DFT results

Within RPBE + transition-state theory with a kT/h prefactor, a Si dangling bond (backed by two Si and one Ge, a model of the Pb1 centre) near the interface of SiO₂ on fully strained Si₀.₇₅Ge₀.₂₅(001) (a∥ = a_Si) (1.0 Å into the Si0.75Ge0.25 from interface 1, total charge 0, reaction: Si• + HF → Si-F + H) (remark: one path at one site in one model; a route with other bond changes is lower; an end point may not be fully relaxed; more than one step, with one saddle converged; not checked against measurements) is found to have a log10(k_rev/s⁻¹) with zero-point energy correction at 125 °C of -0.4 and a log10(k_rev/s⁻¹) with zero-point energy correction at 400 °C of 5.3. Within ωB97M-V//ωB97X-D3(BJ), the gas-phase dissociative electron attachment e⁻ + SnCl2(OiPr) → SnCl(OiPr) + Cl⁻ (remark: not checked against measurements) is found to have a minimum energy thermochemically required for the reaction at 0 K of -1.77 eV. Within r2SCAN + transition-state theory, an O vacancy in amorphous Ga-Zn oxide (Ga:Zn = 1:1) (162-atom sample no. 1) (remark: a learned potential made the glass; not checked against measurements) is found to have an activation energy of the defect's diffusivity at charge +2, 100 to 400 °C of 1.80 eV and a log10 D0 (cm²/s), q = +2, 100–400 °C of -0.3. Within ωB97X-D3(BJ), the TiBr₃ + HBr abstraction channel of the gas-phase H + TiBr₄ reaction is found to have a ΔSr(T = 298 K, P = 1 bar) of 59.3 J/(mol K) and a zero-point energy correction to the reaction enthalpy of 12.2 kJ/mol. Within HSE06 hybrid DFT, a nearest-neighbor Mg_Hf–N_O pair in monoclinic HfO₂ [P2₁/c, #14] (lowest-energy structure taken separately for each charge) (remark: not checked against measurements) is found to have a relaxation volume at charge +2, Fermi level at the top of the valence band of 5.0 Å^3 and a relaxation volume in charge state +2 with the Fermi level at the conduction band minimum of 5.2 Å^3. An O atom (bonded to 2 In and 1 Ga; 2.86 Å from the defect) at an O vacancy holding two H (charge 0; as two H on metals; the missing O was bonded to 3 In; nearest metals In at 1.7 Å, In at 2.3 Å, In at 2.3 Å, In at 3.1 Å and In at 3.6 Å) in amorphous 10:1:1 indium-gallium-zinc oxide was studied in LAK on r2SCAN geometries (remark: such values missed their lab check; a learned potential made the glass), where its ¹⁷O NMR quadrupolar coupling parameter C_Q equals 4.92 MHz. B substituting for one Ru atom at a depth of 4.2 Å in Ru(0001) was studied in rev-vdW-DF2, where its h_B above the clean-surface top atomic plane equals -4.46 Å, its B displacement from the ideal lattice site equals 0.68 Å, its shortest B–Ru distance equals 2.23 Å, its Bader effective charge of B equals -0.11 e and its maximum displacement of the host atoms equals 0.09 Å. β-Si₃N₄(0001) precovered with 6.0 F nm⁻² and 6.0 NH nm⁻², with a further 0.7 HF nm⁻² adsorbed (periodic surface cell, 1.50 nm² in area) was studied in RPBE//r2SCAN+rVV10, where its change in the vacuum level from the unmodified surface, with potentials aligned deep in the slab equals 0.09 eV. The reaction Si-O + H2O → Si-OH + H-O of one molecule with one Si-O bond in densified SiO₂ glass (scission of a representative 1.63 Å bond, with 4 O around the attacked silicon and 2 Si subtending 131° at the leaving oxygen) was studied in r2SCAN+rVV10 (remark: barely checked against measurements; the glass is a bond-switching model; probably about 0.2 eV too low, to judge by coupled cluster on molecules; the attacked bond doesn't fully break), where its transition state energy ETS (referenced to the free gas and pristine glass) equals 1.59 eV. A Si atom (in C6H15O3Si; bonded to 3 O, and to O of the surface) of the adsorbed product of the step O-H* + Si(OEt)4 → O-Si(OEt)3* + EtOH on hydroxyl-terminated α-Al₂O₃(0001) at a bridging OH coverage of 15.3 nm⁻² (adsorbed at an areal density of 0.73/nm²) was studied in r2SCAN ΔSCF on r2SCAN+rVV10 geometries (remark: not checked against measurements; the product may have lower forms), where its core-level Si 2p3/2 binding-energy shift (relative to Si bonded to 4 O in gaseous Si(OEt)4) equals -0.69 eV, its initial-state part of the Si 2p3/2 shift (relative to Si bonded to 4 O in gaseous Si(OEt)4) equals 0.16 eV and its final-state (screening) part of the Si 2p3/2 shift (relative to Si bonded to 4 O in gaseous Si(OEt)4) equals -0.85 eV. an N DB with three Ga back bonds near the Al2O3/(0001) GaN interface (1.0 Å into the GaN from interface 2, the N face, (000-1), of GaN against Al2O3, total charge +1, reaction: among the atoms of N-H + H on an anion, a step that breaks N-H, O-H, Al-O, Al-O and Al-O and forms N-H, O-Al and O-H) was studied in r2SCAN + transition-state theory with a kT/h prefactor (remark: one path at one site in one model; a more direct path may be much lower; more than one step, with one saddle converged; the reactants have a lower arrangement; not checked against measurements), where its lg(kf/s⁻¹), ZPE-corrected, at 125 °C equals 4.9 and its lg(kf/s⁻¹), ZPE-corrected, at 400 °C equals 8.4. HF₂⁻-induced Si–O scission of SiF₃-OSi(NH₂)₃ (SiON cluster model) in water (associative attack at 1 molar etchant, with 3 more water molecules included explicitly) was studied in ωB97M-V/SMD//B3LYP-D4 (remark: this method missed its lab check), where its Gibbs energy of the seventh transition state relative to the separated reactants (Si-O breaks, 25 °C) equals -16.3 kJ/mol and its free energy of the product complex with respect to the isolated reactants at 25 °C equals -59.0 kJ/mol. Within HSE06-D3(BJ)//r2SCAN+rVV10 with a ωB97M-V cluster correction, the reaction GeH3C4H9(g) → GeH2C4H9* + H* (dissociative adsorption) at the two atoms of one dimer (bare Si and bare Si) on otherwise passivated Si(001)-(2×1):H surface (simulation box cross-sectional area: 2.36 nm2) (remark: r2SCAN+rVV10 missed its lab check on barriers) is found to have a barrier height ΔE‡ referenced to the adsorbed reactant state of 0.32 eV, a transition state energy ETS referenced to the non-interacting reactants of -0.38 eV, an Ea,rev of 2.41 eV and an overall kinetic barrier (largest E_later − E_earlier over all pairs of states) of 0.32 eV. Within RPBE//rev-vdW-DF2, CH3CH2CH2CH adsorbed on Al-terminated γ-TiAl(110) (remark: the same calculation in rev-vdW-DF2 missed its lab check) is found to have a formation energy relative to CH₄(g) and H₂(g) of 3.70 eV. An O atom (bonded to 1 In, 1 Ga and 1 Zn; to 2 In, 1 Ga and 1 Zn without the defect; 2.64 Å from the defect) at an O vacancy holding one H (charge +1; as H on metal; the missing O was bonded to 2 In and 1 Zn; nearest metals In at 2.0 Å, In at 2.2 Å, Zn at 2.6 Å, Ga at 3.4 Å and Ga at 3.6 Å) in non-crystalline InGaZnO₄ was studied in LAK on r2SCAN geometries (remark: such values missed their lab check; a learned potential made the glass; includes a lasting rearrangement of the glass), where its ¹⁷O NMR quadrupolar coupling parameter C_Q equals 3.64 MHz. Within rev-vdW-DF2, gaseous C8H24N4O4Si (SMILES CN(C)O[Si](ON(C)C)(ON(C)C)ON(C)C) (from the crystal with space group P21/c, 4 formula units per primitive cell) is found to have an electric dipole moment of 1.57 D and a Si-O bond length (avg.) of 1.661 Å. Within RPBE on r2SCAN+rVV10 geometries, a single Mo atom on free-standing graphene with a four-atom hole made by removing one C and the three atoms bonded to it, whose 6 rim atoms each carry one H (remark: not checked against measurements; may not be converged; leaving the opening costs more) is found to have a trans-sheet penetration energy barrier measured from the as-landed position of 0.32 eV. The surface step with line direction [11̄0] on the (110) plane of RuAl intermetallic [Pm3̄m, #221] (single-height step on vicinal (3 3 1̄) with 8.9 Å wide terraces, no reconstruction, PBEsol lowest-energy edge at midpoint chemical potentials, minimum coordination number 7 at Al, 0.5 extra Al atoms per repeat unit with respect to the bulk and terraces, at the Ru site with coordination number 9 within 3.09 Å) was studied in DFT (PBEsol), where its displacement u⊥ from the bulk lattice site (normal to the vicinal plane, positive outwards) equals -0.06 Å, its mean signed deviation of bond lengths from their bulk values equals -0.7 % and its centroid of the occupied d-projected DOS with respect to EF equals -1.81 eV. Within HISS, an O vacancy near the interface of amorphous Al2O3 on amorphous SiO2 (1.7 Å into the amorphous SiO2 from interface 1, at a site bonded to 2 Si) (remark: one site in one model; not converged with the cell's size; the same calculation in HSE06 missed its lab check) is found to have a thermodynamic charge-state transition energy (+2/0) measured from the valence band top of amorphous Al₂O₃ of 3.37 eV. Within scalar-relativistic CCSD(T), an isolated neutral C–Re atom pair (lowest-energy electronic solution found, classical scattering integral over the repulsive part of the pair potential, energy as ECM) (remark: not checked against measurements) is found to have a MTCS at 100 eV of 2.59 Å², a MTCS at 300 eV of 1.59 Å², a MTCS at 1000 eV of 0.794 Å² and a MTCS at 3000 eV of 0.372 Å². An O atom (neighbours Ga at 1.83 Å (which has 4 O), Ga at 1.96 Å (4 O), Ga at 2.00 Å (5 O); 2.84 Å from the defect) at an O vacancy (charge +1; the missing O was bonded to 1 In and 2 Ga; nearest metals Ga at 1.9 Å, In at 2.6 Å, Ga at 2.8 Å, In at 3.2 Å and Ga at 3.5 Å) in amorphous 2:3:1 indium-gallium-zinc oxide was studied in HSE06 on r2SCAN geometries (remark: a learned potential made the glass; it may ionize in a larger cell; this form is never the stable one in HSE06), where its integrated s spin density within the atom's PAW sphere equals 0.010 electrons and its l = 1 projected spin population in the atom's PAW augmentation sphere equals 0.035 electrons. the gas-phase reaction InMe2(CF3) → InMe(CF3) + Me was studied in a collision-limit estimate on ωB97M(2)//PBE0-D3(BJ) (remark: not checked against measurements), where its log₁₀ of the upper-bound high-pressure-limit rate coefficient in s⁻¹ at 200 °C equals -12.7, its log₁₀ of the upper-bound high-pressure-limit rate coefficient in s⁻¹ at 300 °C equals -7.4 and its log₁₀ of the upper-bound high-pressure-limit rate coefficient in s⁻¹ at 400 °C equals -3.7. Al in place of Si in the a-SiO₂ stack between Ru(0001) electrodes, with an added 1.1 O/nm² (amorphous SiO₂ region, 5.0 Å away from the last atomic plane of the electrode at interface 1, bonded to 4×O, 10.5×10¹³ cm⁻²) was studied in r2SCAN meta-GGA (remark: one site in one model; includes another atom's leaving its site), where its defect-induced gain in Bader electrons of the electrode equals -0.64, its Bader charge of the Al atom equals 2.58 e and its minimum bond length at the Al atom (Al–O bond) equals 1.68 Å. Within r2SCAN meta-GGA, Mn at the coincidence boundary between Cu (111) and hexagonal wurtzite AlN (0001) terminated by Al (solute occupying the most open Cu site, one per 0.72 nm², surface cells matched 13:9, rotated by 13.9°, AlN strained -2.2% and -2.2%) (remark: not checked against measurements; an idealized interface, with no sites tried inside the AlN) is found to have an E_seg relative to a substitutional site in bulk Cu (negative if bound) of 0.06 eV.